Calculated properties

monoclinic HfO2 [P21/c], interstitial H next to interstitial O, net spin 1 μB at charge -2 and 0 μB at charge -3, in a metastable form at charge -2 by HSE06 (remark: one charge is never the lowest (negative U); the pair isn't bound at some charges; such energies were too low in their lab check) => vertical optical emission energy, conduction band to defect, charge -2 before capture 0.83 eV, vertical defect-to-conduction-band transition energy, initial charge -3 4.43 eV